Computed values

a-HfO$_2$ slab with 6.7 surface OH per nm², reaction [C2H3O2]* + HfCp2Me2 → Me* + [C2H3O2]Hf(C5H5)2Me* (HfCp2Me2 = bis(cyclopentadienyl)dimethylhafnium) at a full inhibitor layer of acetic acid (bound by AcOH + OH* → C2H3O2* + H2O; 6.7 per nm²), less one molecule per cell,, 1.19 nm² supercell by rev-vdW-DF2//r2SCAN+rVV10 (remark: not checked against measurements; one patch of a glass that a learned potential made) -> energy of the adsorbed products relative to the separated reactants 0.71 eV
the reaction H2* + O* → OH* + H* on Ru(0001) precovered with 11.8 O per nm², 1.02 nm² cell by RPBE//rev-vdW-DF2 (remark: not checked against measurements; a stray imaginary mode, so a lower structure may lie near) -> ΔE$_{rxn}$ (species adsorbed separately) -0.53 eV
clean Pt(111) surface, reaction [C5H14NSi]* + MoO2Cl2 → Cl* + [C5H14NSi]MoO2Cl* at a full inhibitor layer of (dimethylamino)trimethylsilane (bound by SiMe3(NMe2) → SiC5H14N* + ½ H2; 1.8 per nm²), 1.67 nm² supercell by optB88-vdW//r2SCAN+rVV10 (remark: not checked against measurements) -> energy of the adsorbed products relative to the separated reactants -0.60 eV
OH-covered Cu$_2$O(100) (5.6 bridging OH per nm²), a model for native Cu oxide, reaction Ru(EtCp)2 → C14H17Ru* + H* (by C-H scission, and then H2O leaves to the gas; Ru(EtCp)2 = bis(ethylcyclopentadienyl)ruthenium) at a full inhibitor layer of ethanol (bound by EtOH + OH* → C2H5O* + H2O; 5.6 per nm²), less one molecule per cell,, 1.43 nm² supercell by optB88-vdW//r2SCAN+rVV10 (remark: not checked against measurements) -> energy of the adsorbed products relative to the separated reactants 0.49 eV, E(separated products) − E(separated reactants) 0.93 eV
CCHCHCHCCC(a) → CCHCHCHC(a) + C2(a), CoAl(110), Al/Co termination by RPBE//rev-vdW-DF2 (remark: not checked against measurements; the program warned about an electronic state) -> ΔE$_{rxn}$ (species adsorbed separately) -0.79 eV
surface reaction TaNCl$_2$(ads) → TaCl$_2$(ads) + N(ads) on ε-TaN(10$\bar{1}$1) with N termination by r2SCAN+rVV10//rev-vdW-DF2 (remark: this method puts whole depositions too far uphill) -> ΔE$_{rxn}$ (species adsorbed separately) 1.22 eV
the reaction CH3CH2CHC* → CH3CHCHC* + H* on Si-terminated TiSi(210) (axes b < c < a) by optB88-vdW//rev-vdW-DF2 (remark: not checked against measurements) -> ΔE$_{rxn}$ (species adsorbed separately) 0.00 eV
a-Al$_2$O$_3$ slab with 7.2 surface OH per nm², reaction [C2H3O2]* + MoO2Br2 → Br* + [C2H3O2]MoO2Br* at a full inhibitor layer of acetic acid (bound by AcOH + OH* → C2H3O2* + H2O; 5.4 per nm²), 1.11 nm² supercell by rev-vdW-DF2//r2SCAN+rVV10 (remark: not checked against measurements; a chelated product may be lower; includes a rearrangement of the surface; one patch of a glass that a learned potential made; other bonds change too; the reference layer relaxed to a lower form; the slab has a lower form) -> energy of the adsorbed products relative to the separated reactants 0.49 eV